DFT results

dichromium nitride (Cr₂N) (space group No. 162) by HSEsol -> computed VBM–CBM gap 0.0 eV; vs observed: band gap 0 eV (metallic, no gap)
cobalt diphosphide (CoP₂) (space group No. 14) by optB88-vdW -> mean atomic volume 13 Å³ per atom
tetragonal lead titanate (space group No. 99) by vdW-DF3-opt2 -> formation enthalpy -2.5 eV atom⁻¹; vs observed: formation enthalpy -1145.2 kJ/mol (tetragonal, 298 K)
AgPd(IO₃)₃ (space group No. 2) by BEEF-vdW -> formation enthalpy -0.3 eV atom⁻¹